First-principles data

formula; symmetry; functional; D_calc [g/cc]; energy above the convex hull of competing phases [meV per atom]; atomisation energy per atom [eV atom⁻¹]; density of states at the Fermi energy [per eV per atom]
Hg-Tl-In compound Hg6TlIn4; P4/mmm; r²SCAN; 10.39; 56; 1.28; 0.48